Computed values

When AuNaTe in P63/mmc, no. 194 is calculated with HSEsol, the net spin moment is 0.0 μB per atom.

When Cu12OsO16P3 in P1, no. 1 is calculated with DFT-HSE06, the calculated band-gap energy is 0.9 eV.